PBEsol ΔSCF on r2SCAN geometries gives an Al–Zr defect pair (Al(La)–Zr(La)) in hexagonal lanthanum(III) oxide (charge +1, atom: Zr with 6 O at 2.11 to 2.22 Å, part of the defect) (remark: such values missed their lab check, which had only other elements) a Zr 3d XPS chemical shift vs. Zr on the La site (q = +1) of -0.02 eV. transition-state theory on HSE06-D3(BJ)//r2SCAN+rVV10 predicts that the reaction In (adatom) + As (top layer) → In (top layer) + As (adatom) (an adatom's exchange into the top layer) on clean Si(001)-2×1, with its top layer of As (2.36 nm² cell) (remark: not checked against measurements; a higher saddle may lie on the way) has a common logarithm of the reaction rate constant over the barrier (s⁻¹) at T = 400 °C of 0.9, a common logarithm of the reaction rate constant over the barrier (s⁻¹) at T = 600 °C of 3.5, a common logarithm of the reaction rate constant over the barrier (s⁻¹) at T = 800 °C of 5.2 and a common logarithm of the reaction rate constant over the barrier (s⁻¹) at T = 1000 °C of 6.3. RPBE//rev-vdW-DF2 gives SiHCH₃ on Si-terminated HfSi(210) (b < c < a setting) (remark: the same calculation in rev-vdW-DF2 missed its lab check) a formation energy relative to CH₄(g), SiH₄(g) and H₂(g) of 0.08 eV. harmonic transition-state theory on r2SCAN+rVV10//rev-vdW-DF2 gives decomposition of adsorbed Co(PF₃)₄ to adsorbed Co(PF₃)₃ and adsorbed PF₃ on the Co(0001) surface (remark: the same calculation in rev-vdW-DF2 missed its lab check on barriers; a bond is so stretched that an adsorbate may be little more than its pieces; a ligand is bound by another atom than usual; its magnetic state may differ from rev-vdW-DF2's) a base-10 logarithm of the per-site reverse rate constant in s⁻¹ at 300 °C and unit coverages of -11.2. HSE06 ΔSCF on r2SCAN+rVV10 geometries predicts that a Ta atom (in Cl4Ta; bonded to 4 Cl, and to 2 O of the surface) of reacted TaCl5 (split into Cl4Ta (on Ga and O) and Cl (on Ga)) on pristine (010) facet of β-phase Ga₂O₃ (adsorbed at an areal density of 0.73/nm²) (remark: not checked against measurements; the surface is metastable, as it has a lower form; other products may be lower; less sure, as electrons probably drifted into a level that the hole pulls down; less sure for a transition metal in a compound) has an EB(Ta 4f7/2) − EB(Ta 4f7/2 of Ta bonded to 5 Cl in gas-phase TaCl₅) of -1.31 eV. HSE06 gives a N–Sc defect pair (N(O)–Sc(Hf)) in hafnium zirconate (Pc, #7) (chemically ordered alloy, most stable configuration at every charge state) (remark: its two charges lie on unlike sites or axes; not checked against measurements) a charge-state transition level (0/+) referenced to the VBM of 2.07 eV, a ∂(ε(+1/0) − E_VBM)/∂P of -2 meV/GPa and a pressure coefficient of the (+1/0) transition level relative to the conduction band, as depth below the CBM of 13 meV/GPa. r²SCAN predicts that Ti at the Σ5 (001) twist grain boundary in fcc Al (segregation site: most compressed Al, boundary area per solute atom = 0.80 nm²) (remark: this method missed its lab check; may depend on the cell's size) has an energy change on moving the solute from a substitutional site in bulk Al to the segregation site of -0.15 eV. rev-vdW-DF2 gives ZrCl₄ on the bare niobium (110) surface (adsorbed as the whole molecule, 0.81 per square nanometre) (remark: the same calculation in r2SCAN+rVV10 missed its lab check; partly dissociated, with a bond stretched by over 18%) an adsorption energy (negative if bound) of -3.53 eV.